Computed values

a Si dangling bond (backed by two N and one O) near the interface of Si4O5N2 on Si(001), 1.9 Å into the amorphous Si4O5N2 from interface 1, total charge 0, reaction: Si-Cl + H2O → Si-OH + HCl by DFT-HSE06 (remark: one path at one site in one model; not checked against measurements) => energy of reaction (final minus initial state) -0.33 eV
Ge DB (Si3≡Ge•) near the relaxed-Si0.75Ge0.25(001)/SiO2 interface, 0.5 Å into the Si0.75Ge0.25 from interface 2, total charge 0, reaction: Ge-H → bare Ge + H in a nearby bond by DFT-HSE06 (remark: one path at one site in one model; the products have a lower arrangement; this method missed its lab check) => energy of reaction (final minus initial state) 2.03 eV